With DFT (PBEsol), we obtain for NaAg₂AlF₆ (Fm3̄m, no. 225) (at a pressure of 4.5 GPa) a reciprocal of the direction-averaged inverse hole effective mass of 3.113 m0.

With TASK, we obtain for RbAlS2 (C2/c) a reciprocal of the direction-averaged inverse hole effective mass of 1.950 m0 and a median optical transition energy of 9.402 eV.

With DFT (PBEsol), we obtain for Sr3MgZr4O12 (P-42m) a reciprocal of the direction-averaged inverse hole effective mass of 1.068 m0.

With HSE06 hybrid DFT, we obtain for InTlF₆ (R3̄, no. 148) (remark: doubtful: two programs disagree under PBEsol) a reciprocal of the direction-averaged inverse hole effective mass of 1.326 m0.

With mTASK, we obtain for Mg₃WN₄ (C2/m, no. 12) ((001) in-plane biaxial strain of +1%) a reciprocal of the direction-averaged inverse hole effective mass of 0.855 m0.

Calculations on Lu2CCl2 (R-3m) (at 2 GPa) with rev-vdW-DF2 yield a reciprocal of the direction-averaged inverse hole effective mass of 0.874 m0.

Calculations on Cu4CdSi2S7 (C2) with TASK (remark: doubtful) yield a reciprocal of the direction-averaged inverse hole effective mass of 0.869 m0.

With DFT (PBEsol), we obtain for a 2D slab of stannic oxide a reciprocal of the direction-averaged inverse hole effective mass of 3.574 m0 and an average two-dimensional elastic modulus E2D of 123.4 N/m.

Calculations on Ba₂Bi₂O₅ (P2₁/c, no. 14) with SCAN yield a reciprocal of the direction-averaged inverse hole effective mass of 1.461 m0.

Calculations on La₂YCu₃O₆ (C2/m, no. 12) with r2SCAN meta-GGA (remark: doubtful) yield a reciprocal of the direction-averaged inverse hole effective mass of 2.051 m0.

Calculations on Sr₂AuAsO₆ (C2/m, no. 12) ((010) in-plane biaxial strain of +0.75%) with mBJ (remark: doubtful) yield a reciprocal of the direction-averaged inverse hole effective mass of 3.374 m0.

Calculations on CClAs (I4mm) (at 1.5 GPa) with MS2 (remark: doubtful) yield a reciprocal of the direction-averaged inverse hole effective mass of 1.098 m0.